Calculated properties

## Hf$_{0.5}$Zr$_{0.5}$O$_{2}$:Ge (Pca2₁, Ge on 6.25% of cation sites), (001) film, -3% epitaxial strain, one Hf$_{15}$Zr$_{15}$Ge$_{2}$O$_{64}$ SQS supercell
DFT-PBEsol results
remark: not checked against measurements
lattice constant a: 5.109 Å
lattice constant b: 4.864 Å
lattice constant c: 5.158 Å

## AlN, layered hexagonal, buckling suppressed by constraint, Sc dopant on 41.7% of cation sites, wz (0001) in-plane lattice, ε$_{∥}$ = -2%, 1 SQS, Al$_{28}$Sc$_{20}$N$_{48}$
r2SCAN+rVV10 results
remark: not checked against measurements
lattice constant a: 3.242 Å
lattice constant c: 4.580 Å

## wurtzite Al$_{0.75}$Sc$_{0.25}$N co-doped with Zn (4.17% of cation sites) and Zr (4.17% of cation sites), zero pressure, one Al$_{32}$Sc$_{12}$Zr$_{2}$Zn$_{2}$N$_{48}$ SQS
DFT-PBEsol results
remark: not checked against measurements
lattice constant a: 3.256 Å
lattice constant c: 5.000 Å

## GaN, layered hexagonal, buckling suppressed by constraint, Lu dopant on 8.33% of cation sites, wz (0001) in-plane lattice, ε$_{∥}$ = +1%, 1 SQS, Ga$_{44}$Lu$_{4}$N$_{48}$
r2SCAN+rVV10 results
remark: not checked against measurements
lattice constant a: 3.253 Å
lattice constant c: 4.953 Å

## Al$_{0.75}$Sc$_{0.25}$N, layered hexagonal, buckling suppressed by constraint, Ga dopant on 16.7% of cation sites, wz (0001) in-plane lattice, ε$_{∥}$ = 0%, 1 SQS, Al$_{28}$Sc$_{12}$Ga$_{8}$N$_{48}$
DFT-PBEsol results
remark: not checked against measurements
lattice constant a: 3.232 Å
lattice constant c: 4.547 Å

## AlN in the NaCl (B1) structure containing 12.5% magnesium and 4.17% molybdenum on the metal sites, zero pressure, one Al$_{40}$Mg$_{6}$Mo$_{2}$N$_{48}$ SQS
DFT (LDA) results
remark: not checked against measurements
lattice constant a: 4.061 Å

## cuprostibite (Cu$_{2}$Sb)
DFT (r2SCAN) results
lattice constant a: 4.003 Å
lattice constant c: 6.046 Å
lab value: a = 3.97, c = 6.07 Å (γ (C38))

## zinc blende Al$_{0.67}$Sc$_{0.33}$N doped with 4.17% B on the cation sites, zero pressure, one Al$_{30}$Sc$_{16}$B$_{2}$N$_{48}$ SQS
DFT (r2SCAN) results
remark: not checked against measurements
lattice constant a: 4.507 Å

## TiO$_{2}$:Be,F (rutile, 1 Be_Ti + 2 F_O in 16 f.u.), space group P1, lowest-energy configuration sampled, fully relaxed at zero pressure, a ≤ b in the parent rutile frame
DFT (LDA) results
remark: not checked against measurements; the rutile cell is partly reconstructed; the rutile cell can't hold a distortion that may lower it
lattice constant a: 4.539 Å
lattice constant b: 4.592 Å
lattice constant c: 2.915 Å
volume per formula unit: 30.38 Å³
largest deviation of a cell angle from 90°: 0.1 degrees

## cadmium-doped HfO$_{2}$ in the polar Pca2_1 phase, Cd on 6.25% of cation sites with compensating V_O on 3.12% of O sites, zero pressure, one Hf$_{30}$Cd$_{2}$O$_{62}$ SQS
DFT-PBEsol results
remark: not checked against measurements
lattice constant a: 5.232 Å
lattice constant b: 5.015 Å
lattice constant c: 5.081 Å

## Mg,O-codoped wurtzite AlN with 4.17% of the cation sites occupied by Mg and 4.17% of the anion sites by O, zero pressure, one Al$_{46}$Mg$_{2}$N$_{46}$O$_{2}$ SQS
hybrid DFT (HSE06) results
remark: not checked against measurements
lattice constant a: 3.113 Å
lattice constant c: 4.972 Å

## TiO$_{2}$:Hf (rutile, 1 Hf_Ti in 8 f.u.), (101) thin film with in-plane lattice fixed to that of RuO$_{2}$, P$\bar{1}$ structure, axes as in undistorted rutile
r2SCAN+rVV10 results
remark: not checked against measurements; for one orientation of the dopants
lattice constant a: 4.626 Å
lattice constant b: 4.466 Å
lattice constant c: 3.001 Å
volume per formula unit: 30.99 Å³
largest deviation of a cell angle from 90°: 1.7 degrees